Calculated properties

zinc blende GaAs, complex formed by an arsenic vacancy and substitutional carbon on the arsenic site (VAs–CAs), q = -1, S = 1/2, approximately C1 symmetry; DFT-HSE06 (remark: this charge is never the stable one); net spin magnetization summed over all As sites: 0.33 electrons; net spin magnetization summed over all C sites: 0.00 electrons; net spin magnetization summed over all Ga sites: 0.67 electrons